First-principles data

r2SCAN on HSE06 geometries run on diamond cubic Si [Fd-3m], Al on Si's site next to interstitial O, charge 0, spin 1/2, about Cs symmetry, nucleus: Si with 3 Si at 2.31 to 2.34 Å and 1 Al at 2.55 Å, with the most spin (remark: this charge is never the stable one; probably depends on the cell's size; sensitive to the k-mesh) finished: local spin population from Voronoi analysis = 0.206 electrons
HSE06 run on monoclinic HfO2 [P21/c], interstitial F next to interstitial H, charge -1, spin 1/2, about C1 symmetry, nucleus: Hf with 7 O at 2.07 to 2.25 Å, 3.19 Å from the atom with the most spin (remark: this charge is never the stable one) finished: local spin population from Voronoi analysis = 0.158 electrons, s-projected spin magnetization within the atom's PAW sphere = 0.001 electrons, spin-up minus spin-down p occupation in the atom's PAW sphere = 0.002 electrons, atomic d spin population ρd (PAW sphere) = 0.132 electrons
HSE06 run on 4H-SiC [P63mc], vacancy of Si, 4H polytype, charge -3, spin 1/2, on the quasi-cubic site of Si, about Cs symmetry, nucleus: Si with 4 C at 1.83 to 1.91 Å, 1.83 Å from the atom with the most spin, mean of 2 alike finished: local spin population from Voronoi analysis = 0.006 electrons, s-projected spin magnetization within the atom's PAW sphere = -0.004 electrons, spin-up minus spin-down p occupation in the atom's PAW sphere = -0.008 electrons, atomic d spin population ρd (PAW sphere) = 0.011 electrons
DD-PBE0 on HSE06 geometries run on β-trisilicon tetranitride, Ti_Si–Vac_N center, charge -3, spin 1, on the N site with 3 Si at a mean 1.74 Å, about Cs symmetry, nucleus: Ti with 3 N at 2.02 to 2.11 Å and 2 Si at 2.48 Å, part of the defect and with the most spin (remark: the ground state is unsure) finished: local spin population from Voronoi analysis = 1.295 electrons
r2SCAN on HSE06 geometries run on low quartz (silicon(IV) oxide), C_Si–C_Si center, charge +1, spin 1/2, about C1 symmetry, nucleus: Si with 4 O at 1.60 to 1.66 Å, 1.66 Å from the atom with the most spin finished: local spin population from Voronoi analysis = -0.004 electrons